DFT results

Calculations on Ca2PdH4 [I4/mmm] (start: HSE06) with GW (G0W0@HSE06) yield a calculated bandgap energy of 0.00 eV. With HSE, we obtain for ZnB2C8N8 [P-3m1] a calculated bandgap energy of 7.33 eV. Calculations on AlCdCuTe3 [Cc, no. 9] with HSE yield a calculated bandgap energy of 1.74 eV. Calculations on HgCuSeI [Pbam, no. 55] with DD-r2SCANH with spin-orbit coupling yield a calculated bandgap energy of 1.88 eV.